Simulation summary

triclinic Pb<sub>4</sub>Cd<sub>2</sub>O<sub>4</sub>BrCl<sub>3</sub> (P1), biaxial ε<sub>∥</sub> = +1.5%, (010) plane | HSE | calculated minimum direct band gap: 3.396 eV | m<sub>h</sub>* (harmonic average over directions): 1.458 m₀
trigonal AlSiO<sub>3</sub> (P-31m), biaxial ε<sub>∥</sub> = +1.5%, (0001) plane | QSGW | calculated minimum direct band gap: 9.159 eV
Pr2Zr2O5S2 (I4/mmm) | GGA-PBEsol | unit cell dimension a: 3.963 Å | c: 23.86 Å | mass per unit volume: 5.393 g/cm^3 | average nearest-neighbor distance ⟨d<sub>NN</sub>⟩: 2.270 Å | smallest first-neighbour distance of oxygen: 1.956 Å | maximum first-shell bond length around oxygen: 2.065 Å
orthorhombic Nb<sub>16</sub>CuPt (Cmmm) | HISS+SOC | calculated E<sub>gap</sub>: 0.00 eV
monoclinic Mg<sub>3</sub>HgSSe<sub>3</sub> (Pm) | HSE | average distance from the Mg site to its 4 nearest neighbors: 2.550 Å
triclinic Zr<sub>2</sub>Mo<sub>3</sub>WO<sub>16</sub> (P1) | PET-OMAD-S (machine-learned potential) | volume per atom: 12.9 Å^3/atom
tetragonal Mn<sub>2</sub>NiMg<sub>3</sub> (P4/mmm), in the unit cell of Mn<sub>2</sub>NiAl<sub>3</sub> | GGA-PBEsol | average nearest-neighbor distance ⟨d<sub>NN</sub>⟩: 2.515 Å | average distance from the Mg site to its 12 nearest neighbors: 2.612 Å
NiAuPd3In (P-6m2) | optPBE-vdW | heat of formation: -0.15 eV/atom
tetragonal Li<sub>2</sub>BaGeO<sub>4</sub> (I-42m) | HLE16 | calculated minimum direct band gap: 5.522 eV
trigonal Mo<sub>2</sub>Ru<sub>3</sub> (P3m1), under uniaxial strain of -0.75% in the [0001] direction | GGA-PBEsol | density of states within about 0.2 eV of the Fermi energy: 0.902 states/eV per atom | E<sub>strain</sub>: 1.289 meV atom⁻¹ | uniaxial stress (tension positive): -3.606 GPa
orthorhombic Ge<sub>2</sub>SnSiO<sub>8</sub> (Imm2) | HSE06@PBE | calculated E<sub>gap</sub>: 3.73 eV
D019 Co<sub>3</sub>Pt (P6<sub>3</sub>/mmc), FM configuration | WC | volume per atom: 11.8 Å^3/atom
monoclinic Fe<sub>2</sub>PtCu<sub>2</sub>Ni<sub>2</sub> (C2/m) | GGA-PBEsol | net magnetic moment μ: 0.99 μB per atom
monoclinic ordered Ge<sub>0.75</sub>Si<sub>0.25</sub> (P2<sub>1</sub>/m), biaxial ε<sub>∥</sub> = +2%, (001) plane | HSE | calculated E<sub>gap</sub>: 0.42 eV
tetragonal PdFe<sub>4</sub>Co<sub>4</sub>Ni (P4mm) | SevenNet-l3i5 (machine-learned potential) | heat of formation: -0.06 eV/atom
tetragonal mercurous iodide (HgI) (I4/mmm) | HLE17 | m<sub>e</sub>*: 0.25 m₀